First-principles data

An O atom (bonded to 3 Ga; 2.90 Å from the defect) at an O vacancy holding two H (charge 0; as two H on metals; the missing O was bonded to 3 Ga; nearest metals Ga at 1.6 Å, Ga at 2.0 Å, Ga at 2.1 Å, Ga at 3.5 Å and Ga at 3.5 Å) in gallium zinc oxide (amorphous, 5 Ga per 1 Zn) was studied in HSE06 on r2SCAN geometries (remark: such values missed their lab check; a learned potential made the glass), where its NQCC C_Q for ¹⁷O equals 3.38 MHz.
Within a mean-field microkinetic model on rev-vdW-DF2 (worse than guessing on published processes), thermal ALD of Mo on Mo(110) from Mo(CH2CHCHCH2)3, then H2O2 (doses: 10 Pa for 2 s then 100 Pa for 10 s, with 5 s purges) (remark: this model missed its lab check; depends on steps whose barriers are unknown; the precursor already loosens a ligand as it lands; the model has no sink for the precursor's carbon, so any that stays limits growth; saturation is unsure, as dense layers rebuild the surface; rests on which adsorbates are assumed to crowd each other; the precursor may go on decomposing, so the real window may end far lower; the film may be impure) is found to have a lower bound of the atomic layer deposition temperature window, scanned over 50–400 °C of 400 °C.
one Ne atom on unsupported pristine monolayer MoSe2 in the 1H phase was studied in transition-state theory on rev-vdW-DF2 on r2SCAN+rVV10 geometries (remark: not checked against measurements; rough, by a factor of ten or more; no tunnelling), where its log10(k/s⁻¹) for crossing the permeation barrier, per pore, from the gas at 1 bar and 25 °C equals -110.0 and its log10(k/s⁻¹) for crossing the permeation barrier, per pore, from the gas at 1 bar and 400 °C equals -45.4.
Within scalar-relativistic r2SCAN, the isolated neutral Ti–Zr diatomic system (collision: head-on, energy: CM frame, electronic state: lowest found) (remark: not checked against measurements) is found to have an internuclear separation at closest approach for E = 1000 eV of 0.573 Å and an internuclear separation at closest approach for E = 3000 eV of 0.3938 Å.
acetic acid-induced Si–O scission in Si(OH)3-OSi(OH)3 (a cluster mimicking SiO2) in aqueous medium (3 additional explicit water molecules, 1 M etchant, associative mechanism) was studied in LC-ωPBE-D3(BJ)/SMD//B3LYP-D4 (remark: this method missed its lab check), where its G(product complex) − G(separated reactants) at 25 °C equals 45.6 kJ mol⁻¹.
Within RPBE, a single Co adatom on the Cu(111) surface alloy with 25 at.% Al in the outermost layer (remark: not checked against measurements; the added element's arrangement is assumed) is found to have an adatom migration barrier for hopping in the most favorable direction of 0.073 eV.
Within ωB97M-V//ωB97X-D3(BJ), CH3⁻ formation from C2H5Br by gas-phase DEA with loss of neutral CH2Br (parent molecule: bromoethane) (remark: not checked against measurements) is found to have a thermochemical threshold at 0 K of 3.78 eV.
CF3C(O)CC(CF3)O adsorbed on the Rh(111) surface was studied in rev-vdW-DF2, where its shortest O–Rh bond length between adsorbate and surface equals 2.07 Å, its shortest C–Rh bond length between adsorbate and surface equals 2.13 Å, its d_O–C of the adsorbed species equals 1.27 Å, its r_max(C–C), adsorbate-internal bonds equals 1.55 Å and its d_max(C-F) within the adsorbate equals 1.36 Å.
*AlI3 → *AlI2 + *I on the Al/Ir-terminated IrAl(110) facet was studied in RPBE//rev-vdW-DF2 (remark: it probably has a faster way to split), where its activation energy (Ea) relative to the adsorbed reactant state equals 0.06 eV and its transition-state energy relative to the gas-phase reactant equals -1.91 eV.
Within r2SCAN + Boltzmann transport with a constant relaxation time, Mg3Au (space group P-3c1, no. 165) (structure optimized with r2SCAN) (remark: this method missed its lab check on Hall coefficients for a constant mean free path; a component's sign depends on the scattering that is assumed) is found to have a low-field Hall coefficient R0 for H ∥ a at T = 295 K of 1.68 ×10⁻¹⁰ m³/C, an initial slope dρ_H/dB of the ordinary Hall resistivity at 295 K for B ∥ c (negative if electron-like) of 0.174 ×10⁻¹⁰ m³/C and an orientationally averaged weak-field ordinary Hall coefficient at 295 K of 1.18 ×10⁻¹⁰ m³/C.
Within rev-vdW-DF2, SiH2N(CH3)2 on Si-terminated RhSi(011) (MnP prototype, axes b < a < c) is found to have an adsorbate net charge from Bader charge analysis of 0.10 e, a work-function difference between the surface with and without the adsorbate, one adsorbate per 1.58 nm² of -0.71 eV and a maximum harmonic vibrational wavenumber of the adsorbate of 3010 1/cm.
Within r2SCAN+rVV10, the reaction (O)2HfCl2* + H2O → (O)2HfCl(OH)* + HCl (co-reactant's ligand exchange; following O-H* + HfCl4 → O-HfCl3* + HCl and then O-H* + O-HfCl3* → (O)2HfCl2* + HCl; the grafted Hf is bonded to two O and one OH of the surface) on amorphous SiO2 surface bearing 4.1 OH groups per nm² (surface cell area 1.45 nm²) (remark: this method missed its lab check on barriers; no saddle was found; one patch of a glass that a learned potential made) is found to have an activation energy from the adsorbed state of 1.49 eV.
the gas-phase reaction BiH2(iPr) → BiH2 + iPr was studied in a collision-limit estimate on ωB97M-V//PBE0-D3(BJ) (remark: not checked against measurements), where its maximum possible log10 k∞ at 200 °C, k∞ in s⁻¹ equals -0.5, its maximum possible log10 k∞ at 300 °C, k∞ in s⁻¹ equals 2.9 and its maximum possible log10 k∞ at 400 °C, k∞ in s⁻¹ equals 5.2.
the reaction NbO2Cl(g) → NbOCl(g) + O(g) was studied in B2GP-PLYP-D3(BJ)//ωB97X-D3(BJ) (remark: not checked against measurements), where its bond dissociation energy at 0 K equals 6.92 eV.
HfPtAl (space group P-62c, no. 190) (structure optimized with r2SCAN) was studied in HSE06 + Boltzmann transport with a constant mean free path (remark: the same calculation in r2SCAN missed its lab check; so anisotropic that a polycrystal's value can lie far from the mean), where its apparent carrier conc. n_Hall at 295 K (from magnitude of avg. RH) equals 0.650 ×10²² cm⁻³ and its ratio of Hall mobility to mean free path (in nm) at 295 K equals 2.87 cm2/V·s.
Within optB88-vdW//rev-vdW-DF2, Al/Co-terminated CoAl(110) with adsorbed Al(CH3)Cl (remark: the same calculation in rev-vdW-DF2 missed its lab check) is found to have a formation energy relative to Al(s), CH4(g), HCl(g) and H2(g) of -2.32 eV.